LAK on r²SCAN geometries predicts that a Zn atom (bonded to 3 O; to 4 O without the defect; 3.74 Å from the defect) at an O vacancy holding one H (charge +1; as H on metal; the missing O was bonded to 2 In, 1 Ga and 1 Zn; nearest metals Ga at 1.8 Å, Zn at 2.0 Å, In at 2.5 Å, In at 3.1 Å and In at 3.7 Å) in amorphous InGaZnO<sub>4</sub> with a low mass density of 5.24 g cm⁻³ (remark: such values missed their lab check; a learned potential made the glass) has a quadrupole coupling C_Q of ⁶⁷Zn of 55.0 MHz.